Task: estimate the harmonic transition-state theory on r2SCAN+rVV10//rev-vdW-DF2 result for Rh(CH2CHCH2)(CO)2* → Rh(CO)2* + CH2CHCH2* on the Al/Rh-terminated RhAl(110) surface with 15.8 preadsorbed Al atoms/nm² (slab area 1.01 × 10⁻¹⁴ cm² per cell) (remark: the same calculation in rev-vdW-DF2 missed its lab check on clean surfaces' barriers; the surface itself rearranges; DFT didn't follow the whole path; the saddle is mainly another motion than the bond's breaking; may be too fast, as any rise to the separated fragments isn't counted).
Answer: 200 °C forward rate constant, log10(k/s⁻¹) 12.7, 300 °C forward rate constant, log10(k/s⁻¹) 12.9, 400 °C forward rate constant, log10(k/s⁻¹) 13.0 and log10 γ at 300 °C, γ = reaction probability per gas-surface collision 0.0

Task: estimate the HISS result for an N dangling bond (backed by two Si and one Ga) with added F near the interface of Si3N4 on the polar faces of GaN (1.1 Å into the amorphous Si3N4 from interface 1, the Ga face, (0001), of GaN against Si3N4) (remark: one site in one model; the site was built around H, so may be tight; a lower structure may be missing; a nearby site is lower; a lower state of another sort isn't counted; the defect moves or rebonds away from this site; not checked against measurements).
Answer: binding energy of F relative to a free F atom (positive if bound), charge state 0 before and after binding 1.18 eV

Task: estimate the PBEsol result for the ledge along [0001] on the (10-10)-oriented surface of cobalt (Co) (space group No. 194) (5-fold coordinated Co atom (cutoff 2.92 Å) on the unreconstructed (4-1-30) vicinal surface, monolayer-high steps, 8.6 Å wide terraces with closely spaced top two planes, edge termination second lowest in PBEsol energy, with 5-fold coordinated Co as its least coordinated atom).
Answer: z − z_bulk (z along the outward normal of the vicinal surface) -0.21 angstrom, mean signed deviation of bond lengths from their bulk values -4.0 %, ε_d − E_F (occupied states only) -1.98 eV and magnetic moment on the atom 1.90 Bohr magnetons

Q: What does HSE06 on r2SCAN geometries give for an In atom (bonded to 6 O; 3.90 Å from the defect) at an O vacancy holding one H (charge +1; as H on metal; the missing O was bonded to 4 In; nearest metals In at 1.9 Å, In at 2.3 Å, In at 2.6 Å, In at 2.8 Å and In at 3.3 Å) in amorphous indium gallium oxide with an atomic In:Ga ratio of 3:1 (remark: such values missed their lab check, which had only other elements; a learned potential made the glass)?
A: The indium-115 quadrupolar coupling C_Q is -310 MHz.

Task: estimate the r2SCAN+rVV10 on r2SCAN geometries result for the Ir interstitial defect in hydrogenated amorphous silicon nitride with excess Si (SiN:H, 13 at.% H) (charge +1, Fermi level at the gap centre, ⟨lowest-energy site⟩ averaged over the simulation cells) (remark: not checked against measurements; the glass is a bond-switching model; the glass settled further in some cells).
Answer: solution energy relative to bulk Ir 0.88 eV and solution energy relative to a free Ir atom -6.69 eV

Task: estimate the RPBE on r2SCAN geometries result for Be_Ru substitutional defect in amorphous Ru50Ti50 (mean of the per-site values) (remark: not checked against measurements; a learned potential made the glass; sites were chosen for an easy hop of the host's atom).
Answer: E_b(solute–V_Ru), neighbouring pair, positive for attraction -0.37 eV and E_m into a neighbouring V_Ru 0.46 eV

Task: estimate the RPBE + harmonic transition-state theory on rescaled rev-vdW-DF2 geometries and vibrations result for H diffusion into the Al/Ru-terminated RuAl(110) surface (H areal density 1.3 nm⁻², initial state: most stable surface site, final state: most stable subsurface site no deeper than 2.15 Å, no tunneling) (remark: not checked against measurements).
Answer: common logarithm of the first-order rate constant (s⁻¹) at 200 °C 1.7, common logarithm of the first-order rate constant (s⁻¹) at 300 °C 3.7 and common logarithm of the first-order rate constant (s⁻¹) at 400 °C 5.1

Task: estimate the LDA result for rs-AlN with 4.17 cation% B and 4.17 cation% La (σ = 0, single SQS configuration, Al44B2La2N48) (remark: the same calculation in r2SCAN+rVV10 missed its lab check).
Answer: energy relative to the wurtzite-type (B4) structure 320.0 meV per formula unit

Task: estimate the ωB97M-V//ωB97X-D3(BJ) result for the gas-phase ion-pair formation e⁻ + ScH(NEtMe)2 → ScH(NEtMe)⁻ (rearranged) + NEtMe⁺ (rearranged) + e⁻ (remark: not checked against measurements).
Answer: thermochemical onset at 0 K 8.39 eV

Task: estimate the r2SCAN on HSE06 geometries result for substitutional yttrium on the hafnium site in ordered Hf0.5Zr0.5O2 (space group No. 7) (polar orthorhombic phase, Hf and Zr in alternate (001) planes, charge 0, spin 1/2, about C1 symmetry, nucleus: O with 2 Hf at 2.06 to 2.12 Å and 1 Zr at 2.18 Å, 2.7 Å from the atom with the most spin) (remark: a lower, rearranged state exists; the defect's images may have set the spin's place; in a test radical the isotropic part was over 25% off the all-electron value).
Answer: ¹⁷O Fermi contact term -9.69 MHz and anisotropic ¹⁷O hyperfine coupling constant b (A∥ = a + 2b) -10.2 MHz

Q: What does PBEsol on HSE06 geometries give for a hafnium–iron defect pair (Hf_Ga–Fe_Ga) in monoclinic gallium(III) oxide (charge +1, spin 5/2, on the Ga site with 6 O at a mean 2.00 Å and the Ga site with 6 O at a mean 2.00 Å, about C1 symmetry, nucleus: O with 3 Ga at 1.87 to 2.10 Å and 1 Fe at 2.05 Å, 2.05 Å from the atom with the most spin)?
A: The ¹⁷O Fermi contact term is -9.89 MHz, the anisotropic ¹⁷O hyperfine coupling constant b (A∥ = a + 2b) is -2.98 MHz, the ¹⁷O quadrupole coupling constant is -2.54 MHz and the atomic spin population (Voronoi partitioning) is 0.107 electrons.

Q: What does rev-vdW-DF2 give for the reaction Rh(EtCp)(CO)2* → Rh(CO)2* + (EtCp)* on Rh(111) precovered with 1.3 (EtCp) per nm² (slab area 1.57 × 10⁻¹⁴ cm² per cell) (remark: this method missed its lab check on clean surfaces' barriers; only an estimate, as no saddle converged)?
A: The reaction barrier measured from the adsorbed reactant is 0.97 eV and the transition-state energy referenced to the vapor-phase reactant is -2.47 eV.

Q: What does PBEsol on rescaled r2SCAN geometries give for the bound vacancy–fluorine pair in palladium (Pd) (space group No. 225) (vacancies in thermal equilibrium, HF and H2 partial pressures of 1 bar each, neglecting compound formation) (remark: not checked against measurements; run without spin, though r2SCAN would give the crystal moments)?
A: The base-10 logarithm of the solid solubility of fluorine at 100 °C in atoms per matrix atom is -44.4, the base-10 logarithm of the solid solubility of fluorine at 400 °C in atoms per matrix atom is -25.6 and the base-10 logarithm of the solid solubility of fluorine at 800 °C in atoms per matrix atom is -16.7.

Task: estimate the r2SCAN on r2SCAN+rVV10 geometries result for a surface Mo atom (bonded to H and 10 Mo, and to Si of the adsorbate; level with the adsorbate-free surface's top heavy atom; one of 2 alike) beside intact adsorbed SiH2(NHtBu)2 on uncovered (110) face of molybdenum (coverage 0.65 × 10¹⁴ cm⁻²) (remark: at best metastable, as a reacted form is lower).
Answer: ground-state q_Bader(Mo) 0.10 e and final-state partial charge on Mo from Bader analysis, including the charge of the core hole -0.38 e

Task: estimate the HSE06 on r2SCAN geometries result for a Ga atom (bonded to 4 O; 3.32 Å from the defect) at an O vacancy holding two H (charge +2; as one H on metal and a hydroxyl; the missing O was bonded to 3 Ga; nearest metals Ga at 1.8 Å, Ga at 2.3 Å, Ga at 2.7 Å, Ga at 3.0 Å and Ga at 3.0 Å) in amorphous In-Ga oxide (In:Ga = 1:2) (remark: such values missed their lab check; a learned potential made the glass).
Answer: NQCC C_Q for Ga-71 -13.9 MHz

Q: What does r2SCAN give for substitutional nitrogen (N_O) near the interface in an amorphous SiO2-on-InGaZnO4 stack, both layers amorphous (1.3 Å deep in the a-SiO2 layer measured from interface 1, bonded to 2 Si and 1 Zn) (remark: one site in one model; shallow levels aren't counted)?
A: The stable charge state q at E_F = E_V (amorphous InGaZnO4) is 0.00 e and the equilibrium charge state at E_F = E_C in a-InGaZnO4 is -1 e.

Q: What does r2SCAN+rVV10 give for a loss peak (mostly the antisymmetric C-H stretch of CH3 bonded to O) in the infrared difference spectrum (after less before, reacting groups only, field normal to the surface, 20 cm-1 line width) of the step O-Hf(OMe)3* + H2S → O-Hf(OMe)2(SH)* + MeOH (earlier: Hf(OMe)4 monomer binds at O-H and loses OMe as MeOH) on α-cristobalite SiO2(101) surface with 4.9 single silanol groups per nm² (computational cell 1.6 nm² in area) (remark: not checked against measurements; the product may have lower forms)?
A: The equivalent single-line IR intensity of the bleach (peak-height basis, per cell) is 13 km/mol.

Q: What does r2SCAN give for a Ga vacancy near the interface of a SiO2 layer on a GaN(1-100) substrate (4.3 Å into the GaN from interface 2, at a site bonded to 4 N, Fermi level at the VBM of GaN, against α-Ga) (remark: one site in one model; the defect moves or rebonds away from this site; not converged with the cell's size; not checked against measurements)?
A: The formation energy of the defect with charge q = +4 is 7.09 eV, the formation energy of the defect with charge q = +3 is 6.52 eV and the formation energy of the defect with charge q = +2 is 7.03 eV.

Q: What does r2SCAN+rVV10 give for Zr-doped zinc-blende Zn0.67Mg0.33O (4.17% of cation sites) with 4.17% compensating cation vacancies (σ = 0, single SQS configuration, Zn28Mg16Zr2O48)?
A: The effective CN of Zn is 3.9, the mean bond length at Zn sites is 1.968 angstrom, the effective CN of Mg is 4.0, the mean bond length at Mg sites is 1.956 angstrom, the effective CN of Zr is 4.3 and the mean bond length at Zr sites is 2.029 angstrom.

Q: What does r2SCAN give for a titanium–phosphorus defect pair (Ti_Si–P_Si) in beta-silicon nitride (energetically preferred configuration in each charge state) (remark: not checked against measurements)?
A: The relaxation volume in charge state 0 is 5.9 Å^3.

Task: estimate the optB88-vdW on rev-vdW-DF2 geometries result for an ordered monolayer of the carboxylic acid C7HF5O2 (R-COOH → RCOO* + ½ H2, R = pentafluorophenyl) on clean Ir(111) single-crystal surface (molecules packed at 3.93 per nm², 2 to a cell) (remark: this kind of calculation missed its lab check; such changes were mostly too negative; noisy by about 0.05 eV).
Answer: ΔΦ -0.36 eV

Task: estimate the TASK result for a Si vacancy near the interface of a HfO2/SiO2 stack on Si(110) (4.4 Å into the Si from interface 4, the lower (110) face of Si against SiO2, at a site bonded to 4 Si) (remark: one site in one model; a nearby site is lower; a lower state of another sort isn't counted; a broken-symmetry spin state; the same calculation in HSE06 missed its lab check).
Answer: energy of the 0/-1 charge transition level above the valence-band maximum of silicon 0.50 eV

Task: estimate the rev-vdW-DF2 result for the band of the Si-Si stretch of SiH3 bonded to Si (mixed with the motion of the slab's own bonds; one mode per cell) at the reacting site after the step SiH3Cl(g) → SiH3* + Cl* (at the two atoms of one dimer (bare Si and bare Si)) on (2×1) Si(001) with H termination everywhere else (computational cell 2.4 nm² in area) (remark: the product may have lower forms).
Answer: band position (harmonic approximation) 460 cm-1

Q: What does r2SCAN+rVV10 give for a single Mn atom adsorbed on the Ta(110) surface at a biaxial tensile strain of 1.5%?
A: The adatom–Ta bond length (shortest) at the most stable site is 2.65 angstrom, the height above the topmost atom of the clean surface at the most stable adsorption site is 1.97 angstrom, the Bader charge at the most stable site is -0.04 e and the magnitude of the adatom's Hirshfeld magnetic moment (spin only) at the lowest-energy site is 4.15 Bohr magnetons.

Q: What does r2SCAN ΔSCF on r2SCAN+rVV10 geometries give for a surface Pt atom (bonded to 2 H and 9 Pt; 0.1 Å above the adsorbate-free surface's top heavy atom; one of 2 alike) beside reacted SiH3(NiPr2) (split into C6H14NSi (on Pt) and 3 × H (on Pt)) on uncovered (111) face of platinum (coverage 0.94 × 10¹⁴ cm⁻²) (remark: its lab check passed, but had no case like this; other products may be lower)?
A: The BE(Pt 4f7/2) relative to the Fermi edge with single-line experimental calibration is 71.02 eV, the E_B(Pt 4f7/2) − E_B(substrate Pt 4f7/2) is -0.04 eV, the initial-state Pt 4f7/2 chemical shift referenced to the substrate signal is -0.33 eV and the final-state term of ΔE_B(Pt 4f7/2) relative to the substrate peak is 0.29 eV.

Task: estimate the ωB97M-V//r2SCAN+rVV10 result for a neutral N atom on P's site in H-covered GaP(001)-2×2 (1 H atom per dimer, A_cell = 1.18 nm²) (remark: r2SCAN+rVV10 missed its lab check).
Answer: segregation energy from the ninth atomic layer to the top atomic layer (a covered site) (negative if favourable) -0.40 eV, segregation energy from the ninth atomic layer to the top atomic layer (a threefold site next to one anion) (negative if favourable) -0.14 eV, energy change on moving the solute from the ninth to the third atomic layer (negative if favourable) -0.70 eV, segregation energy from the ninth to the fifth atomic layer (negative if favorable) -0.03 eV and seventh-layer segregation energy relative to the ninth atomic layer (negative if favorable) -0.17 eV

Task: estimate the PBE0-D3(BJ)//ωB97X-D3(BJ) result for the gas-phase protolysis Al(CH3CH(CH3)O)(CH3)2 + CH3CH2OH → Al(CH3CH2O)(CH3)2 + CH3CH(CH3)OH.
Answer: heat of reaction ΔH at 298 K 0.3 kJ mol⁻¹

Task: estimate the r2SCAN with semicore states result for an O atom (bonded to 1 In, 1 Ga and 1 Zn at 1.82 to 2.08 Å) in amorphous InGaZnO_x (In/Ga/Zn molar ratio 2/1/3) (melt-quench model no. 4, without defects) (remark: such values missed their lab check; a learned potential made the glass).
Answer: ¹⁷O quadrupolar coupling constant C_Q 4.82 MHz

Q: What does rev-vdW-DF2 with HSE06 band edges give for interstitial argon in wurtzite beryllia (chemical potentials referenced to the elemental phases) (remark: a lower state may be missing; not checked against measurements)?
A: The defect formation energy E^f for a mid-gap Fermi level is 12.50 eV and the lowest-formation-energy charge state at midgap is 0.00 e.

Q: What does HSE06 on r2SCAN geometries give for a Ga atom (bonded to 5 O; 3.87 Å from the defect) at interstitial H (charge -1; as a hydroxyl; nearest metals Ga at 2.4 Å, Zn at 2.5 Å, Ga at 2.8 Å, In at 2.8 Å and Zn at 3.0 Å) in amorphous InGaZnO_x (In/Ga/Zn molar ratio 1/4/1) (remark: such values missed their lab check; a learned potential made the glass; metals trap two of the electrons, and in HSE06 such forms are almost never as stable as charge +1)?
A: The NQCC C_Q for Ga-71 is -7.8 MHz.

Task: estimate the r2SCAN ΔSCF on r2SCAN+rVV10 geometries result for a Si atom (in I3Si; bonded to 3 I, and to Ti of the surface) of reacted SiI4 (split into I3Si (on Ti) and I (on Ti)) on bare TiN(100) (coverage 0.86 per nm²) (remark: not checked against measurements; other products may be lower).
Answer: work-function-corrected Si 2p3/2 binding energy shift vs. Si with 4 bonded I neighbours in SiI4 vapour (Φ of the adsorbate-free surface added) -5.06 eV, silicon 2p3/2 chemical shift (initial-state part, relative to silicon bonded to 4 I in SiI4 vapour, after adding the work function of the surface without adsorbates) -2.87 eV and final-state (FS) term of the Si 2p3/2 CLS (ref. Si bound to 4 I in SiI4 gas, adsorbate-free surface WF added) -2.19 eV

Task: estimate the r2SCAN+rVV10 result for the etch step *Y + *OH + HF(g) + HF(g) → *Y-F + HF(g) + H2O(g) (HF turning OH into H2O, with a second HF as the proton's relay) on hydroxylated bixbyite Y2O3(111), with 3.1 bridging OH per nm² (periodic surface cell, 1.94 nm² in area) (remark: the saddle covers only a later part of the step; the saddle may be that of another motion).
Answer: length of the longest of 3 scissile O-Y bonds in the transition-state geometry 4.48 angstrom and lower limit of the imaginary vibrational frequency at the transition state 212 cm-1